Simulation summary

According to ωB97M-V without VV10//ωB97X-D3(BJ), gaseous Ga(C5Me5)Me (name: methyl(pentamethylcyclopentadienyl)gallium) has a dipole moment of 0.78 D.
At the PBE0-D3(BJ) level, gaseous Ge(iBu)4 shows a dipole moment of 0.00 D, a HOMO energy of -7.38 eV, a theoretical HOMO-LUMO gap of 7.12 eV, a zero-point energy of 1283.0 kJ/mol, a standard entropy at 298 K of 665 J/(mol K) and a harmonic wavenumber of the strongest infrared band of 3116 cm-1.
At the ωB97X-D3(BJ) level, gaseous RhCl(CO)2 shows a dipole moment of 3.40 D.
According to scalar-relativistic r²SCAN, an isolated system of one neutral strontium atom and one neutral tungsten atom (lowest electronic state found, positive if the W end is positive) has a dipole moment (2.4 Å apart) of -4.57 D, a dipole moment (2.6 Å apart) of -1.68 D and a dipole moment (2.8 Å apart) of -1.86 D.
At the rev-vdW-DF2 level, gaseous In(C5H6ClO2)3 (C5H6ClO2 has SMILES CC(=O)C(Cl)=C(C)[O-]) (from the crystal with space group C2/c, 2 formula units per primitive cell, hypothetical packing copied from the Fe analogue) shows a dipole moment of 0.37 D and a mean In-O bond length of 2.153 Å.
At the PBE0-D3(BJ) level, gaseous RhBr (remark: spin-orbit coupling is treated only roughly) shows a dipole moment of 4.94 D, a HOMO energy of -6.59 eV, a theoretical HOMO-LUMO gap of 3.28 eV, a zero-point energy of 1.5 kJ/mol, a standard entropy at 298 K of 262 J/(mol K) and a harmonic wavenumber of the strongest infrared band of 258 cm-1.
According to PBE0-D3(BJ), gaseous SbCl2 has a dipole moment of 2.43 D, a HOMO energy of -6.36 eV, a theoretical HOMO-LUMO gap of 3.00 eV, a zero-point energy of 5.2 kJ/mol, a standard entropy at 298 K of 310 J/(mol K) and a harmonic wavenumber of the strongest infrared band of 361 cm-1.
According to ωB97M-V without VV10//ωB97X-D3(BJ), gaseous SeO2(OH)2 (name: dihydroxodioxoselenium) has a dipole moment of 2.74 D.
According to ωB97M-V without VV10//ωB97X-D3(BJ), gaseous Zn(allyl) (name: (allyl)zinc) has a dipole moment of 0.54 D.
At the PBE0-D3(BJ) level, gaseous [AlEtCl2]2 shows a dipole moment of 0.01 D, a HOMO energy of -8.05 eV, a theoretical HOMO-LUMO gap of 7.46 eV, a zero-point energy of 361.1 kJ/mol, a standard entropy at 298 K of 533 J/(mol K) and a harmonic wavenumber of the strongest infrared band of 507 cm-1.
According to scalar-relativistic r²SCAN, an isolated system of one neutral beryllium atom and one neutral sulfur atom (lowest electronic state found, positive if the S end is positive) has a dipole moment (0.07 Å apart) of 1.95 D, a dipole moment (0.1 Å apart) of 3.66 D, a dipole moment (0.125 Å apart) of 3.87 D, a dipole moment (0.15 Å apart) of 4.00 D, a dipole moment (0.2 Å apart) of -2.21 D and a dipole moment (0.25 Å apart) of -1.77 D.
According to PBE0-D3(BJ), gaseous WBr2 (remark: a ground state's spin is unsure) has a dipole moment of 1.27 D, a HOMO energy of -6.07 eV, a theoretical HOMO-LUMO gap of 2.59 eV, a zero-point energy of 3.4 kJ/mol, a standard entropy at 298 K of 340 J/(mol K) and a harmonic wavenumber of the strongest infrared band of 283 cm-1.